B3LYP run on strontium lithium aluminum nitride (space group P-1) finished: volume = 11.7 Å3/atom
r²SCAN, Reuss's bound at 300 K run on cubic BAs (space group F-43m) finished: bulk modulus = 137 GPa [measured: bulk modulus 148 GPa (cubic)]